Simulation summary

[DFT-PBEsol] CuPt-ordered In0.5Ga0.5As [R3m, no. 160], +2.4% biaxial strain in the (0001) plane, other dimensions held: E(ε) − E(0) = 12.29 meV atom⁻¹, mean in-plane stress (negative in compression) = 3.179 GPa
[DFT-PBE] ScLa3O6 [R-3, no. 148], -0.5% biaxial strain in the (11-20) plane: volume = 16.6 Å³ per atom
[DFT-r2SCAN] FeNi [Pm-3m, no. 221] (remark: doubtful: it includes the strain energy of another functional's geometry): energy relative to the R-3m phase = 48.80 meV atom⁻¹
[PBE0] zinc-blende gallium antimonide: calculated direct gap E_g,dir = 1.443 eV [lab value: band gap 0.7 eV (sphalerite)]
[DFT-PBE] MoSi2-type Al2Os, -1.6% biaxial strain in the (001) plane: E(ε) − E(0) = 8.636 meV atom⁻¹, mean in-plane stress (negative in compression) = -6.238 GPa
[DFT-r2SCAN] In2CN [R-3m, no. 166]: volume = 13.2 Å³ per atom
[DFT (LDA)] Ge2SbGaTe5 [P3m1], +1.5% biaxial strain in the (0001) plane (remark: doubtful): density of electronic states g(E) within roughly 0.2 eV on either side of the Fermi level = 0.267 states/eV per atom
[revTPSS] ordered TiGe0.25Si1.75 [C2, no. 5]: density of electronic states g(E) within roughly 0.4 eV on either side of the Fermi level = 0.344 states/eV per atom
[HSE06@PBE] CaNaBr3 [Pm-3m, no. 221]: calculated bandgap energy = 4.14 eV
[DFT (LDA)] SnHfO3 [R-3], -1.5% biaxial strain in the (0001) plane: average electron effective mass = 0.97 m_e
[PBE+D3(BJ)] Zn2NCl [P3m1, no. 156], +3% biaxial strain in the (0001) plane: wavenumber of the lowest-lying optical phonon at the Brillouin zone centre (negative if imaginary) = 68.60 cm-1
[PBE+U] RbEu2Nb3O10 [P4/mmm]: net spin moment = 0.87 μB per atom